{"compound": "Sn2GeS6", "space_group": "P-31m, no. 162", "system": "(0001) surface", "method": "r2SCAN+rVV10", "semilocal ionisation potential IP = E_vac − EV [eV]": 6.93, "CBM depth below vacuum (semi-local functional) [eV]": 5.41}
{"compound": "Hf2Br6Cl", "space_group": "C2/m", "system": "(001) surface, against: TiO2", "method": "r2SCAN+rVV10", "semilocal ionisation potential IP = E_vac − EV [eV]": 4.75, "CBM depth below vacuum (semi-local functional) [eV]": 4.26}
{"compound": "ReBiPbO7", "space_group": "P-3, no. 147", "system": "(0001) surface", "method": "r2SCAN+rVV10", "semilocal ionisation potential IP = E_vac − EV [eV]": 8.14, "CBM depth below vacuum (semi-local functional) [eV]": 5.56}
{"compound": "RbLi2Bi", "space_group": "Pmmn", "system": "(001) surface", "method": "r2SCAN+rVV10", "semilocal ionisation potential IP = E_vac − EV [eV]": 2.24, "CBM depth below vacuum (semi-local functional) [eV]": 1.38}